Calculated properties

We ran HSE06 on r²SCAN+rVV10 geometries on MgO with the sodium chloride structure ((111) layer biaxially strained by +1%, R-3m space group) (remark: not checked against measurements) and found that its calculated Eg is 6.4 eV.
We ran optB88-vdW//rev-vdW-DF2 on the reaction Cu(CF3C(O)CC(CF3)O)* → Cu* + CF3C(O)CC(CF3)O* on Al-terminated θ-CuAl2(001) (remark: this method puts whole depositions too far uphill; the surface itself rearranges) and found that its reaction energy for separately adsorbed reactants and products is -0.38 eV.
We ran DFT-r2SCAN on Ta_Rh at the Σ5 (310)[001] STGB of CsCl-type RhAl (on a Rh site at a distance of 1.3 Å from the grain boundary plane, 1 solute atom per 0.84 nm² of boundary) (remark: not checked against measurements) and found that its segregation energy E_seg (zero: solute substituting in bulk RhAl, negative: bound) is -1.46 eV.
When the gas-phase reaction SbH2(NHMe) → SbH3 + HN=CH2 is calculated with PBE0-D3(BJ) (remark: not checked against measurements), the enthalpy of activation at 298 K (one step) is 293.3 kJ mol⁻¹ and the entropy of activation at 298 K and 1 bar (one step) is -9 J/(mol K).
We ran ωB97M-V/SMD//B3LYP-D4 with no outer waters on the aqueous equilibrium [Co(H2O)6]²⁺ + C3H3N2⁻ ⇌ [Co(C3H4N2)(OH)(H2O)4]⁺ + H2O (ligand, in any protonation state: pyrazole) (remark: this method missed its lab check; the method's mean absolute error on like measurements is 8.1 log units) and found that its lg K for complex formation at 25 °C is 12.6 and its ΔrG° at 25 °C is -71.6 kJ mol⁻¹.
When a Zn atom (bonded to 4 O; 3.51 Å from the defect) at interstitial H (charge -1; as H on metal; nearest metals Zn at 1.7 Å, Zn at 1.7 Å, Zn at 2.5 Å, Zn at 2.7 Å and Zn at 2.8 Å) in amorphous In-Zn-O with In:Zn = 1:3 is calculated with LAK on r²SCAN geometries (remark: such values missed their lab check; a learned potential made the glass; usually not the lowest form at this charge), the electric quadrupole interaction constant C_Q(⁶⁷Zn) is -12.2 MHz.
When bis(tert-butylimido)bis(dimethylamido)molybdenum adsorbed on a full inhibitor layer of aniline (bound by aniline → C6H6N* + ½ H2; 2.0 per nm²), less one molecule per cell, on bare W(110) (1.48 nm² cell) is calculated with rev-vdW-DF2//r²SCAN+rVV10 (remark: not checked against measurements), the adsorption energy for molecular (undissociated) adsorption, negative if favorable is -2.05 eV.
When the etch step (*Si)2(*SiCl)Si• + C2F6(g) → (*Si)2(*SiCl)SiF + CF3(CF2)(g) (the dangling bond taking F from C2F6) on Si(100)-(2×1) passivated with one Cl per dimer atom (two per dimer) (lateral cell area of 1.18 nm²) is calculated with transition-state theory on RPBE//r²SCAN+rVV10 (remark: r2SCAN+rVV10 missed its lab check on barriers; semilocal DFT tends to lower or remove radicals' barriers), the log10 of the reaction rate per free site (s⁻¹) from the gas at 1 Torr and 25 °C is -17.3, the log10 of the reaction rate per free site (s⁻¹) from the gas at 1 Torr and 250 °C is -8.8 and the log10 of the reaction rate per free site (s⁻¹) from the gas at 1 Torr and 600 °C is -4.1.
We ran rev-vdW-DF2 on r²SCAN+rVV10 geometries on Mo/1H-WSe2 free-standing monolayer with two adjacent top-face Se monovacancies (one Mo atom) (remark: not checked against measurements; the top is a crossing of two electronic states; from below, a trap on the path costs more to leave; assumes that the spin changes freely; this method shows no barrier at that structure) and found that its energy barrier for penetration through the sheet from below, measured from the landing site is -0.23 eV.
We ran r²SCAN+rVV10 on the band of the antisymmetric Si-Cl stretch of Cl bonded to Si (3 modes per cell) at the reacting site after the step O-H* + Si2Cl6 → O-Si(SiCl3)Cl2* + HCl (SiCl3 = trichlorosilyl) on amorphous SiO2 with 4.1 OH per nm² (1.5 nm² cell) (remark: not checked against measurements; one small patch, and a learned potential made the glass; the product may have lower forms) and found that its IR band intensity per simulation cell (electric field along the surface normal) is 68 km/mol.
We ran DFT-r2SCAN on the point defect Ru_Mo in MoC (#187) (remark: not checked against measurements) and found that its E_sol(Ru), μ_Ru = E_bulk(Ru), μ_Mo = E_bulk(Mo) is 0.97 eV.
We ran r²SCAN+rVV10 on Cd-substituted wurtzite ZnO (16.7% cation-site substitution) (zero stress, one Zn40Cd8O48 SQS supercell, best unconstrained minimum-energy path found for switching 48 f.u.) and found that its average volume per cation in the transition-state structure is 25.08 Å^3, its c/a ratio at the transition state is 1.579 and its calculated Eg (at the transition state) is 0.9 eV.
We ran transition-state theory on r²SCAN-D4//PBE0-D3(BJ) on the gas-phase reaction La(NEt2)3 + NH3 → La(NH2)(NEt2)2 + HNEt2 (remark: not checked against measurements; the saddle lies below the separated products; the reactants first form a complex; the barrier from the reactants' complex may be much higher) and found that its log10(k′/s⁻¹), with k′ the pseudo-first-order rate constant at 100 Pa co-reactant and 200 °C is 6.7, its log10(k′/s⁻¹), with k′ the pseudo-first-order rate constant at 100 Pa co-reactant and 300 °C is 6.0 and its log10(k′/s⁻¹), with k′ the pseudo-first-order rate constant at 100 Pa co-reactant and 400 °C is 5.5.
We ran PBE0-D3(BJ) on the gas-phase reaction SiMe4 + NH3 → SiMe3(NH2) + CH4 and found that its 298 K reaction enthalpy is -52.1 kJ mol⁻¹ and its entropy of reaction at 298 K and 1 bar is 13 J/(mol K).
When the aqueous oxidation of the Ge-Si bond of GeH2(SiH3)-SiH3 (a cluster model of SiGe) by H2O2 with HCl (3 further explicit waters, etchant at 1 mol/L, its parts already together, one-step oxidation) is calculated with ωB97M-V/C-PCM//B3LYP-D4 (remark: this method missed its lab check; the change with temperature is unreliable; ωB97M-V's barriers for Ge and SiGe are far above those from measured etch rates), the log10 of the per-bond transition state theory rate in s⁻¹ at 80 °C with 1 M preformed etchant complex is -9.9.
When a Ga atom (bonded to 4 O; 3.94 Å from the defect) at interstitial H (charge +1; as a hydroxyl; nearest metals Zn at 2.4 Å, In at 2.7 Å, In at 2.9 Å, Zn at 2.9 Å and In at 2.9 Å) in amorphous-phase InGaZnO4 is calculated with DFT-r2SCAN (remark: not checked against measurements; a learned potential made the glass; includes a lasting rearrangement of the glass; without the cell's charged background, about 0.2 eV higher per unit of positive charge; with the core hole its sign may differ), the initial-state Ga 1s core-level binding energy shift relative to the Ga average in the defect-free film is 0.18 eV and the change in the atom's initial-state Ga 1s binding energy on introducing the defect is -0.01 eV.
When the dissociation of adsorbed Ta(HCl)NCl to adsorbed TaNCl and HCl on N-terminated ε-TaN(10-11) is calculated with rev-vdW-DF2 (remark: this method missed its lab check; a reactant or product has no intact minimum), the forward activation barrier from the adsorbed reactant is 0.36 eV.
When one Se atom on free-standing graphene with a six-atom hole (one ring) whose 6 rim atoms are replaced by N (where it lands) is calculated with RPBE-D3(0) on r²SCAN+rVV10 geometries, the total m_spin is 0.88 μB.
We ran r²SCAN+rVV10 on a polar Pca2_1 ZrO2(001) slab between the (111) faces of two silver electrodes shorted together (single-domain slab with 8 cation planes, fcc silver strained to fit it, atomically abrupt interfaces, polarization measured from the cubic fluorite structure) (remark: this method missed its lab check; the electrode is strained by up to 5.3%; includes any change in the interface's bonding) and found that its change in electron Schottky barrier height on polarization reversal (P away from minus toward the electrode) is 0.08 eV, its ferroelectric modulation of the electron barrier height after scaling to a thick film (polarisation away from minus towards the electrode) is 0.08 eV and its effective screening length λ_eff is 0.007 Å.
We ran LC-ωPBE-D3(BJ)/SMD//B3LYP-D4 with no outer waters on the aqueous conversion of [WO2(HPO4)(OH)2(H2O)]²⁻ (distorted octahedral, singlet, ligand bound by 1 phosphoryl O, protonated at phosphoryl O) to [WO3(H2PO4)(OH)]²⁻ (trigonal bipyramidal, singlet, ligand bound by 1 phosphoryl O, protonated at phosphoryl O ×2) (balanced by liquid water; ligand, in any protonation state: phosphate) (remark: not checked against measurements) and found that its standard Gibbs energy change at 25 °C is 0.1 kJ mol⁻¹.
When the point defect Cu_Ti in antiferrodistortive SrTiO3 (charge -1, spin 1, about C1 symmetry, nucleus: Sr with 12 O at 2.67 to 2.87 Å, 3.34 Å from the atom with the most spin, mean of 6 alike) is calculated with DFT-HSE06 (remark: some of the distortion may be the host's own; the isotropic part lacks core polarization), the smallest-magnitude principal value of the ⁸⁷Sr hyperfine tensor is 0.40 MHz, the intermediate-magnitude principal value of the ⁸⁷Sr hyperfine tensor is 0.53 MHz and the ⁸⁷Sr principal hyperfine coupling constant of largest magnitude is 0.53 MHz.
When Hf(OtBu)4 adsorbed on hydroxylated anatase TiO2(001), with 4.7 terminal OH per nm² (non-dissociative adsorption, θ = 0.39 nm⁻²) is calculated with rev-vdW-DF2//r²SCAN+rVV10 (remark: not checked against measurements; the real surface's reconstruction is left out; at best metastable, as a reacted form is lower in r2SCAN+rVV10), the E_ads (negative for stable adsorption) is -1.17 eV.
When the gas-phase dissociation InMe2(CH2tBu)⁺ → InMe2⁺ + CH2tBu is calculated with ωB97M-V//ωB97X-D3(BJ) (remark: not checked against measurements), the D(0 K) is 0.90 eV.
When gaseous Si(vinyl)2 (name: divinylsilicon) is calculated with ωB97X-D3(BJ), the energy of zero-point vibrations is 2.314 eV.